First-principles data

When Zr$_2$CN [Pmma, no. 51] is calculated with HISS+SOC, the computed energy gap is 0.00 eV.

When orthorhombic ordered ZnS<sub>0.25</sub>Se<sub>0.25</sub>Te<sub>0.5</sub> [Amm2, orthorhombic] is calculated with r²SCAN50, the computed energy gap is 4.33 eV.

When TaMoGe2Si2 [Amm2] is calculated with r²SCAN+SOC, the computed energy gap is 0.00 eV.

When Ti4PAsBiSb [P2/m] (+3% biaxial strain in the (001) plane, other dimensions held) is calculated with r2SCAN, the computed energy gap is 0.00 eV.

When Ti$_4$SbN$_2$S [P-6m2, no. 187] (on the lattice of Ti4AsN2S) is calculated with HSE06, the computed energy gap is 0.00 eV.

We ran HSE06 on K$_3$RbMgAs$_2$ (potassium rubidium magnesium arsenide) [R3m, no. 160] and found that its computed energy gap is 0.93 eV.

We ran GLLB-SC on NaSe (sodium selenide) [R3m, no. 160] and found that its computed energy gap is 1.52 eV.

We ran r2SCAN on the Fe-In compound FeIn [Pm-3m, no. 221] and found that its computed energy gap is 0.00 eV.

We ran HSE06 on Cs$_3$TlF$_4$ (cesium thallium fluoride) [R3m, no. 160] (-2% biaxial strain in the (0001) plane) and found that its computed energy gap is 5.18 eV.

When ZrTiGe$_2$O$_8$ [C222, no. 21] is calculated with r2SCAN, the computed energy gap is 3.19 eV.

We ran HSE06+D3(BJ) on Ti$_3$S$_3$SeTe$_2$ [P31m, no. 157] and found that its computed energy gap is 0.00 eV.

We ran AK13 on Ge2Si [I-4m2] (+1.5% shear strain between [001] and [110]) and found that its computed energy gap is 1.26 eV.

When In2AlAs3 [P3m1] (on the lattice of In2AlP3) is calculated with WC, the computed energy gap is 0.64 eV.

When Ta8Al [I4/mmm] is calculated with PBEsol, the computed energy gap is 0.00 eV.

We ran HSE12s on Ru2HfGe2 [I4/mmm] (on the lattice of Co2HfGe2) and found that its computed energy gap is 0.00 eV.

When the Ti-Ir-Cu compound TiIrCu$_4$ [F-43m, no. 216] is calculated with PBEsol+DMFT, the computed energy gap is 0.00 eV.

We ran PBEsol on Al3Au4Zn [P4/mmm] and found that its computed energy gap is 0.00 eV.

We ran r2SCAN on Na$_2$ZnSnSe$_2$S$_2$ [C2, no. 5] and found that its computed energy gap is 1.48 eV.

We ran r2SCAN on Cs$_2$NaInH$_6$ (cesium sodium indium hydride) [Fm-3m, no. 225] and found that its computed energy gap is 1.77 eV.

We ran r2SCAN on Sn$_4$C$_5$ (tin carbide) [I4/m, no. 87] and found that its computed energy gap is 0.00 eV.

When GaBr [Cmcm] is calculated with MS-PBEl, the computed energy gap is 0.49 eV.

When AgPt [P4/mmm] (3 + 3 superlattice) is calculated with r2SCAN, the computed energy gap is 0.00 eV.

We ran optPBE-vdW on the Ca-Pd-Ag compound CaPdAg [Imma, no. 74] and found that its computed energy gap is 0.00 eV.

We ran HSE06+D3 on CO$_2$ [Pnma, no. 62] and found that its computed energy gap is 8.37 eV.